Computed values

With DFT (r2SCAN), we obtain for Zr3Be3Si2B (Fdd2) a mass per unit volume of 4.97 g/cm³, a signed distance to the hull of all other phases (positive above) of 28 meV atom⁻¹, an E_coh of 5.61 eV/atom and a DOS(E_F) of 0.25 per eV per atom. Calculations on PtWSe4 (C2/m) with r2SCAN+rVV10 yield a mass per unit volume of 9.02 g/cm³, a signed distance to the hull of all other phases (positive above) of 75 meV atom⁻¹, an E_coh of 4.67 eV/atom and a DOS(E_F) of 0.25 per eV per atom. With DFT (r2SCAN), we obtain for Co2RhSi (P42/mnm) a mass per unit volume of 8.44 g/cm³, a signed distance to the hull of all other phases (positive above) of 212 meV atom⁻¹, an E_coh of 5.12 eV/atom and a DOS(E_F) of 0.78 per eV per atom. With DFT (r2SCAN), we obtain for SrMo2O5 (R-3m) a mass per unit volume of 6.23 g/cm³, a signed distance to the hull of all other phases (positive above) of 55 meV atom⁻¹, an E_coh of 5.86 eV/atom and a DOS(E_F) of 0.15 per eV per atom. With DFT (r2SCAN), we obtain for Ca2CoH4 (I4/mmm) a mass per unit volume of 2.70 g/cm³, an E_coh of 3.06 eV/atom and a DOS(E_F) of 0.122 per eV per atom. With r2SCAN+rVV10, we obtain for LaW2As5 (P-1) a mass per unit volume of 9.30 g/cm³, a signed distance to the hull of all other phases (positive above) of 183 meV atom⁻¹, an E_coh of 4.90 eV/atom and a DOS(E_F) of 0.31 per eV per atom. With DFT (r2SCAN), we obtain for Ge2TaO6 (P21/c) a mass per unit volume of 7.17 g/cm³, a signed distance to the hull of all other phases (positive above) of 47 meV atom⁻¹ and an E_coh of 5.86 eV/atom. Calculations on CaCuSnS2 (Pm) with DFT (r2SCAN) yield a mass per unit volume of 4.43 g/cm³, a signed distance to the hull of all other phases (positive above) of 41 meV atom⁻¹, an E_coh of 4.17 eV/atom and a DOS(E_F) of 0.07 per eV per atom.